DFT results

r2SCAN+U shifted to the HSE06 gap run on lithium magnesium nickel oxide Li₄MgNi₃O₈ (P2/c) finished: refractive index n (λ → ∞) = 2.45, electronic part of the relative permittivity (εel) = 5.98, RI at 589 nm = 2.88, long-wavelength birefringence = 0.217, Δn(589 nm) = 0.318, absorption threshold for vertical transitions at α = 1 μm⁻¹ = 2.18 eV
r2SCAN+U shifted to the HSE06 gap run on RbCr(CO₃)₂ (R3̄) finished: refractive index n (λ → ∞) = 1.70, electronic part of the relative permittivity (εel) = 2.90, RI at 589 nm = 1.73, long-wavelength birefringence = 0.211, Δn(589 nm) = 0.229, constringence = 35
r2SCAN shifted to the HSE06 gap run on Ba2RuO5 (I4mm) finished: refractive index n (λ → ∞) = 2.08, electronic part of the relative permittivity (εel) = 4.35, RI at 589 nm = 2.29, long-wavelength birefringence = 0.023, Δn(589 nm) = 0.049, absorption threshold for vertical transitions at α = 1 μm⁻¹ = 2.30 eV
r2SCAN+rVV10 shifted to the HSE06 gap run on cesium holmium hafnium sulfide Cs₂Ho₂HfS₆ (C2/m) finished: refractive index n (λ → ∞) = 2.21, electronic part of the relative permittivity (εel) = 4.87, RI at 589 nm = 2.33, long-wavelength birefringence = 0.119, Δn(589 nm) = 0.159, constringence = 13
r2SCAN shifted to the HSE06 gap run on Be₂PH (Pm) finished: refractive index n (λ → ∞) = 2.62, electronic part of the relative permittivity (εel) = 6.89, RI at 589 nm = 2.77, long-wavelength birefringence = 0.325, Δn(589 nm) = 0.394, constringence = 15
r2SCAN+rVV10 shifted to the HSE06 gap run on Cs3KPo2O6 (P-3m1) finished: refractive index n (λ → ∞) = 1.81, electronic part of the relative permittivity (εel) = 3.27, RI at 589 nm = 1.85, long-wavelength birefringence = 0.075, Δn(589 nm) = 0.087, constringence = 26
r2SCAN shifted to the HSE06 gap run on sodium nitride NaN₃ (C2/m) finished: refractive index n (λ → ∞) = 1.73, electronic part of the relative permittivity (εel) = 2.98, RI at 589 nm = 1.76, long-wavelength birefringence = 0.860, Δn(589 nm) = 0.933, absorption threshold for vertical transitions at α = 1 μm⁻¹ = 6.02 eV; vs measured: NaN3 (R-3m): refractive index = 1.38 (in the basal plane), electronic permittivity = 2.2, size of the birefringence = 0.36 (at 589 nm)
r2SCAN+rVV10 shifted to the HSE06 gap run on barium zirconium sulfide Ba₂ZrS₄ (Pnma) finished: refractive index n (λ → ∞) = 2.27, electronic part of the relative permittivity (εel) = 5.15, RI at 589 nm = 2.39, long-wavelength birefringence = 0.090, Δn(589 nm) = 0.105, constringence = 13
r2SCAN+U+rVV10 shifted to the HSE06 gap run on rubidium copper iron chloride RbCuFe₂Cl₈ (C2/m) finished: refractive index n (λ → ∞) = 2.06, electronic part of the relative permittivity (εel) = 4.26, RI at 589 nm = 3.40, long-wavelength birefringence = 0.206, Δn(589 nm) = 1.139, absorption threshold for vertical transitions at α = 1 μm⁻¹ = 1.82 eV
r2SCAN shifted to the HSE06 gap run on europium indium fluoride EuInF₆ (Fm3̄m) finished: refractive index n (λ → ∞) = 1.35, electronic part of the relative permittivity (εel) = 1.83, RI at 589 nm = 1.36, constringence = 100, absorption threshold for vertical transitions at α = 1 μm⁻¹ = 5.19 eV, theoretical optical absorption onset relative to Eg = 0.12 eV
r2SCAN+U shifted to the HSE06 gap run on V(PO₄)(OH) (P1̄) finished: refractive index n (λ → ∞) = 1.97, electronic part of the relative permittivity (εel) = 3.87, RI at 589 nm = 2.05, long-wavelength birefringence = 0.097, Δn(589 nm) = 0.116, constringence = 12
r2SCAN+U shifted to the HSE06 gap run on Ni(NO₃)₂ (R3̄) finished: refractive index n (λ → ∞) = 1.75, electronic part of the relative permittivity (εel) = 3.07, RI at 589 nm = 1.78, long-wavelength birefringence = 0.057, Δn(589 nm) = 0.060, constringence = 33
r2SCAN+rVV10 shifted to the HSE06 gap run on barium cadmium antimonide Ba₂Cd₂Sb₃ (C2/m) finished: refractive index n (λ → ∞) = 3.58, electronic part of the relative permittivity (εel) = 12.8, RI at 589 nm = 4.19, long-wavelength birefringence = 0.260, Δn(589 nm) = 0.750, absorption threshold for vertical transitions at α = 1 μm⁻¹ = 0.55 eV
r2SCAN shifted to the HSE06 gap run on Hg₂Mo₂TeO₉ (P2₁/c) finished: refractive index n (λ → ∞) = 2.33, electronic part of the relative permittivity (εel) = 5.45, RI at 589 nm = 2.47, long-wavelength birefringence = 0.142, Δn(589 nm) = 0.190, constringence = 12
r2SCAN+rVV10 shifted to the HSE06 gap run on C8H6Br2Cu2N4 (P21/c) finished: refractive index n (λ → ∞) = 2.28, electronic part of the relative permittivity (εel) = 5.19, RI at 589 nm = 2.76, long-wavelength birefringence = 0.589, Δn(589 nm) = 1.331, absorption threshold for vertical transitions at α = 1 μm⁻¹ = 1.79 eV
r2SCAN+rVV10 shifted to the HSE06 gap run on potassium scandium titanium telluride K₃Sc₂TiTe₆ (C2/m) finished: refractive index n (λ → ∞) = 2.65, electronic part of the relative permittivity (εel) = 7.01, RI at 589 nm = 3.14, long-wavelength birefringence = 0.317, Δn(589 nm) = 0.723, absorption threshold for vertical transitions at α = 1 μm⁻¹ = 1.66 eV